Calculated properties

At the r2SCAN ΔSCF on HSE06 geometries level, a Ga atom (bonded to 4 O at 1.83 to 1.88 Å; 3.4 Å from the defect's centre; 4.5 Å into the amorphous InGaZn4O7 from the interface) at N on O's site with added H (charge +6; 4.0 Å into the amorphous InGaZn4O7 from the interface) in a stack of amorphous HfO2 film on amorphous InGaZn4O7 (remark: atoms' shifts narrowly missed their lab check; one small model of the interface; includes a wider rearrangement of the stack; an unsure alignment; atoms move off their sites) shows a core-level Ga 2p binding-energy shift (relative to the mean line inside the amorphous InGaZn4O7 without the defect) of 0.18 eV. At the LAK with a full core hole on r2SCAN geometries level, an O atom (neighbours In at 2.09 Å (which has 4 O), In at 2.14 Å (5 O), In at 2.19 Å (5 O), In at 2.29 Å (6 O); 2.28 Å from the defect) at an O vacancy (charge +2; the missing O was bonded to 4 In; nearest metals In at 2.2 Å, In at 2.4 Å, In at 2.5 Å, In at 2.7 Å and In at 3.6 Å) in amorphous In-Ga-Zn oxide (In:Ga:Zn = 4:1:1) (1 eV broadening, energy scale calibrated to ZnO's measured peak) (remark: not checked against measurements; a learned potential made the glass) shows a peak cross-section of the O K-edge absorption (1st of 3 peaks) of 1.19 Mb, a peak cross-section of the O K-edge absorption (2nd of 3 peaks) of 0.56 Mb and a peak cross-section of the O K-edge absorption (3rd of 3 peaks) of 0.57 Mb. According to DFT-r2SCAN, one impact of a neutral 5 eV Cl atom on F-modified Si(100) (13.5 F nm⁻² added to the bare p(2×2) buckled-dimer reconstruction) (incident along the normal, aimed at a point 0.1 Å from the highest Si atom, on a line that passes 1.30 Å from F 0.8 Å above the top and 1.50 Å from F 0.6 Å above the top, slab at 0 K, at the moment of the greatest force on the projectile) (remark: not checked against measurements; one trajectory, not a mean) has a potential energy (relative to the slab at rest and the projectile far away) of 1.49 eV. According to DFT-r2SCAN, Al in place of Mo at the CSL interface of tetragonal MoSi2(110) with body-centered cubic Ta(110) (one solute atom per 1.06 nm², matched at 3:7 surface cells, rotated by 24.7°, Ta strained by 1.4% and -3.1%) (remark: not checked against measurements; an idealized interface, with no sites tried inside the Ta; the conductor would break within itself first) has a free-surface segregation energy from a substitutional site in bulk MoSi2 (negative if bound) (solute on the MoSi2 fracture surface) of -3.28 eV. At the RPBE ΔSCF on r2SCAN+rVV10 geometries level, an Al atom (in C2H6Al; bonded to 2 C, and to 4 W of the surface) of the adsorbed product of the step AlHMe2 → AlMe2* + H* on bare W(110) slab (coverage 0.88 per nm²) (remark: not checked against measurements; the product may have lower forms) shows a core-level Al 2p3/2 binding-energy shift (relative to Al bonded to H and 2 C in gaseous AlHMe2, after adding the adsorbate-free surface's work function) of -2.76 eV. At the r2SCAN on HSE06 geometries level, the Mg_C-V_C complex in cubic diamond (carbon) (charge +1, spin 3/2, about C2h symmetry, nucleus: C with 4 C at 1.53 to 1.55 Å, 2.4 Å from the atom with the most spin, mean of 2 alike) (remark: a state with opposed spins is lower; the ground state is unsure) shows a net spin on the atom (in its Voronoi cell) of 0.036 electrons. At the optB88-vdW//rev-vdW-DF2 level, the reaction Ru(dmbd)(CO)3* → Ru(dmbd)(CO)2* + CO* on Al-terminated RuAl(100) precovered with 1.2 dmbd per nm² (1.61 nm² cell, dmbd: 2,3-dimethylbutadiene) (remark: the same calculation in rev-vdW-DF2 missed its lab check on clean surfaces' barriers; the barrier may be far too high, as the path may not begin at the reactant's lowest pose; the saddle has no imaginary mode on a rigid slab; it binds differently on the clean surface) shows an energy of the transition state less that on the clean surface, both relative to the gas of 0.11 eV. At the rev-vdW-DF2 level, Al(CH2CHCH2)(N(CH3)2)2 on the Al-terminated Ni2Al3(10-11) slab (remark: this method missed its lab check on binding energies) shows a harmonic free energy of adsorption at 10 Pa (200 °C) of -1.68 eV, a harmonic free energy of adsorption at 10 Pa (300 °C) of -1.31 eV and a harmonic free energy of adsorption at 10 Pa (400 °C) of -0.95 eV. At the r2SCAN+rVV10 level, cobalt cluster (2 atoms) on SiO2 (α-cristobalite, (101) surface, 4.9 Si-H per nm²) (lowest form found, unreacted with the surface) (remark: this method missed its lab check; rests on an intact structure that is metastable against reacting with the surface; the flat form may be barely stable, or a saddle) shows a binding energy per atom against isolated adatoms (positive if bound) of 1.16 eV, an energy to detach one atom as an isolated adatom of 2.32 eV and a binding energy per atom against free atoms (positive if bound) of 1.60 eV. At the DFT-PBEsol level, Al–Sc co-doped polar o-phase Hf0.5Zr0.5O2 (Pca2_1) with Al on 3.12% and Sc on 3.12% of cation sites, compensated by vacancies on 1.56% of O sites (stress-free, one quasi-random Hf15Zr15AlScO63 cell, uniform polarization reversal with oxygen crossing the cation planes, through Pbcm) (remark: the same calculation in r2SCAN+rVV10 missed its lab check; real films switch at far lower fields) shows an intrinsic coercive field from the path's steepest slope (forward) of 14.4 MV/cm and an intrinsic coercive field from the path's steepest slope (backward) of 14.1 MV/cm. At the DFT-PBEsol level, the band of the symmetric Ru-O stretch of OH bonded to three Ru (one mode per cell) at the reacting site after the step H2O → OH* + H* (H2O dissociates at a bond to H) on bare ruthenium (0001) substrate (1.0 nm² cell) (remark: such values missed their lab check in r2SCAN+rVV10; the product may have lower forms) shows a harmonic wavenumber of 453 cm-1. At the r2SCAN+rVV10 level, a gain peak (mostly the O-H stretch of hydrogen-bonded OH bonded to two Al; the lower in wavenumber of 2 such) in the infrared difference spectrum (after less before, reacting groups only, field normal to the surface, 20 cm-1 line width) of the step O-SiMe3* + AlMe3 → O-AlMe2* + SiMe4 (earlier: SiMe3(NMe2) binds at O-H and loses NMe2 as HNMe2) on hydroxylated α-Al2O3(0001), with 15.3 bridging OH per nm² (1.4 nm² cell) (remark: not checked against measurements; the product may have lower forms) shows an infrared intensity gained (per cell, as that of one line of the same height) of 230 km/mol. At the DFT-HSE06 level, an O vacancy near the interface of SiO2 on the polar faces of 4H-SiC (5.2 Å into the amorphous SiO2 from interface 1, the Si face, (0001), of 4H-SiC against SiO2, total charge 0, reaction: Si-Si + a free H atom → Si• + H-Si, or a bridge of H) (remark: one path at one site in one model; more than one step, with one saddle converged; not checked against measurements) shows an energy of the transition state relative to the neutral site alone and a free H atom of 0.13 eV. According to PBE0-D3(BJ)//ωB97X-D3(BJ), the gas-phase dissociative ionization e⁻ + Me2S2 → SMe⁺ (rearranged) + SMe + 2 e⁻ (parent molecule: dimethyl disulfide) (remark: not checked against measurements) has a thermochemical threshold energy at 0 K of 10.71 eV. At the ωB97M-V/SMD//B3LYP-D4 level, HF attack in aqueous solution that breaks the Si–Si bond of the silicon model compound SiH3-SiH3 (4 further explicit waters, etchant at 1 mol/L, associative path) (remark: this method missed its lab check; a structure keeps a stray imaginary mode) shows a Gibbs energy barrier at 25 °C (largest rise from the reactants or any minimum reached first) of 97.9 kJ/mol, a log10 of the Eyring rate per bond in s⁻¹ (25 °C, 1 mol/L of etchant) of -4.4 and a log10 of the second-order Eyring rate constant per bond in L mol⁻¹ s⁻¹ (25 °C, dilute limit) of -4.4. At the one-shot HSE06 on r2SCAN+rVV10 orbitals and geometries level, a free-standing (111) film of 6 cation layers cut from polar orthorhombic (Pca21) Hf0.5Zr0.5O2 (polar axis c, Hf and Zr in alternate planes, with 1 × (OH⁻ added on the positive face and H⁺ added on the negative face), doped with 2 N for O and 1 O vacancy per 45 Å² cell, dopants in the outermost cation layer at the polarization's negative face) (remark: the same calculation in r2SCAN+rVV10 missed its lab check; includes a lasting rearrangement of the host) shows a segregation energy from the film's middle (negative if favorable) of -0.686 eV per N. According to DFT-r2SCAN, the F_N-Mn_Ga complex in gallium nitride (in its lowest form at each charge) (remark: not checked against measurements) has a relaxation volume (charge -1, Fermi level at the valence band top) of 8.2 Å³, a relaxation volume (charge -1, Fermi level at the conduction band bottom) of 2.5 Å³, a slope of the formation energy with tensile biaxial strain in the (001) plane (charge -1, Fermi level at the valence band top) of -30 meV/%, a slope of the formation energy with tensile strain under uniaxial stress along [100] (charge -1, Fermi level at the valence band top, minimum over orientations) of -26 meV/% and a slope of the formation energy with tensile strain under uniaxial stress along [100] (charge -1, Fermi level at the valence band top, maximum over orientations) of 15 meV/%. According to r2SCAN on HSE06 geometries, the point defect Se_O in monoclinic gallium oxide (charge +3, spin 1/2, on the O site with 3 Ga at a mean 1.91 Å, about C1 symmetry, nucleus: O with 3 Ga at 1.87 to 2.00 Å, 2.57 Å from the atom with the most spin) (remark: this charge is never the stable one) has a quadrupole coupling eQVzz/h of ¹⁷O of 3.34 MHz and a net spin on the atom (in its Voronoi cell) of 0.155 electrons. At the rev-vdW-DF2 level, an ordered monolayer of the alcohol C8H18O (R-OH → RO* + H*, R = octyl, H* on a surface anion) on bare wurtzite ZnO(10-10) (4.47 molecules per nm², 3 per cell) (remark: this kind of calculation missed its lab check; such tilts were far too large; protons moved, so the layer isn't quite the equation's product) shows a mean tilt of the tails from the surface normal of 41.7 degrees. According to r2SCAN+rVV10, the band of the symmetric B-H stretch of BH2 bonded to Si (one mode per cell) at the reacting site after the step BH3(g) → BH2* + H* (at the two atoms of one dimer (bare Si and bare Si)) on clean Si0.25Ge0.75(001)-2×1 (2.5 nm² cell) (remark: the product may have lower forms) has a mean length of the stretching bonds of 1.194 Å and a Cartesian force constant between the bond's two atoms (along the bond) of 22.1 eV/Å². At the r2SCAN on HSE06 geometries level, the point defect Ru_Ge in germanium (at the measured lattice, charge -1, spin 1/2, about C3v symmetry, nucleus: Ge with 4 Ge at 2.44 to 2.45 Å, 7.94 Å from the atom with the most spin, mean of 3 alike) (remark: sensitive to the k-mesh) shows a net spin on the atom (in its Voronoi cell) of 0.012 electrons. At the transition-state theory on rev-vdW-DF2//r2SCAN+rVV10 level, the reaction PHC(CH3)3* → PH* + H* + CH2C(CH3)2(g) (β-hydride elimination; the group's β H atom goes to a surface Sb atom that is three or more bonds from its site) at two bonded surface atoms (Ga-PHC(CH3)3 and Sb-H) on otherwise bare GaSb(110) (1.58 nm² cell) (remark: not checked against measurements; a lower path may exist; the products lie above the transition state) shows a log10 of the rate constant of crossing the barrier in s⁻¹ (from the start of the path, 400 °C) of -3.9, a log10 of the rate constant of crossing the barrier in s⁻¹ (from the start of the path, 550 °C) of -0.5 and a log10 of the rate constant of crossing the barrier in s⁻¹ (from the start of the path, 700 °C) of 1.9. At the rev-vdW-DF2 level, CH3CH2I(a) → CH3CHI(a) + H(a) on the Rh(111) surface with a preadsorbed fluorine density of 9.9 atoms/nm² (1.01 nm² cell) (remark: this method missed its lab check on clean surfaces' barriers; an adsorbed state may be short-lived) shows a reverse activation barrier from the separately adsorbed products of 0.53 eV. According to rev-vdW-DF2, an adlayer of OH on Al/Cu-terminated η2-CuAl(001) (axes b < c < a) (1.23 nm² cell) (remark: not checked against measurements; the surface itself rearranges; at best metastable in rev-vdW-DF2; may be far too high, as forms that rebuild the surface were set aside) has a mean formation energy per adsorbate (13.0 per nm², against H2O(g) and H2(g)) of -1.22 eV. At the r2SCAN+rVV10 level, CoSi2(111) with an Si-Co-Si surface trilayer, originally bare, with an adsorbed S density of 16.4 atoms nm⁻² (1.10 nm² cell) (remark: a rebuilt layer, which a real surface needn't reach; from a provisional projection) shows a mean ICOHP of the intact back bonds to Co before the modification (surface Si bonded to 1 S of the added atoms) of -1.97 eV and a mean ICOHP of the intact back bonds to Co after the modification (surface Si bonded to 1 S of the added atoms) of -1.99 eV. According to G0W0@ωB97X-D3(BJ)//ωB97X-D3(BJ), gaseous Ga(NEt2)2 (name: bis(diethylamido)gallium) (remark: not checked against measurements) has a binding energy of occupied level 7 (counted from the highest, with levels of like energy grouped) of 12.0 eV, a binding energy of occupied level 8 (counted from the highest, with levels of like energy grouped) of 12.3 eV, a binding energy of occupied level 9 (counted from the highest, with levels of like energy grouped) of 12.4 eV, a binding energy of occupied level 10 (counted from the highest, with levels of like energy grouped) of 12.5 eV, a binding energy of occupied level 11 (counted from the highest, with levels of like energy grouped) of 13.0 eV and a binding energy of occupied level 12 (counted from the highest, with levels of like energy grouped) of 13.3 eV. At the r2SCAN on HSE06 geometries level, the N_O-Nb_Zr complex in monoclinic zirconia (charge -1, spin 1/2, on the O site with 4 Zr at a mean 2.21 Å, about C1 symmetry, nucleus: Zr with 6 O at 2.07 to 2.31 Å and 1 N at 2.19 Å, 3.34 Å from the atom with the most spin) (remark: not checked against measurements) shows a quadrupole coupling eQVzz/h of ⁹¹Zr of 30.8 MHz. At the DFT-r2SCAN level, the point defect Re_Si in alpha-silicon nitride (on the 6c site with 4 N neighbours at a mean 1.74 Å) shows a distance from the Re atom to its nearest neighbour, N (charge -4) of 1.81 Å and a displacement of the Re atom from the lattice site (charge -4) of 1.01 Å. According to RPBE//r2SCAN+rVV10, the etch step *NiBr + *Br → NiBr2(g) (the Ni is an adatom, and takes Br from the terrace) on NiAl(110) with 4.3 Br per nm² on its terrace (0.92 nm² cell) (remark: not checked against measurements; a structure isn't fully relaxed; the open-shell product is less sure) has a desorption energy of the gaseous product of 1.67 eV. According to DFT-r2SCAN, an O atom (bonded to 1 In and 2 Ga; 2.50 Å from the defect) at interstitial H (charge -1; as H on metal; nearest metals Ga at 1.8 Å, In at 1.9 Å, Ga at 2.8 Å, Ga at 3.0 Å and Zn at 3.2 Å) in amorphous In-Ga-Zn oxide (In:Ga:Zn = 1:4:1) (remark: not checked against measurements; a learned potential made the glass; usually not the lowest form at this charge; without the cell's charged background, about 0.2 eV higher per unit of positive charge; with the core hole its sign may differ) has an initial-state O 1s binding-energy shift (relative to its element's mean in the defect-free film) of 0.08 eV and an initial-state O 1s binding-energy shift (relative to the same atom without the defect) of -0.23 eV. According to optB86b-vdW on r2SCAN geometries, vacancy-mediated Ta diffusion in Ru2Al3 (I4/mmm) (on Al's site, paired with a vacancy of Al) (remark: not checked against measurements; a lower, disordered structure isn't counted) has a solute-vacancy binding energy (positive if they attract) of 0.08 eV. At the PBEsol on r2SCAN geometries level, the point defect Zn_Ta in Ta2AlC (P63/mmc) (remark: not checked against measurements) shows a solution energy (against bulk Zn and bulk Ta) of 2.79 eV.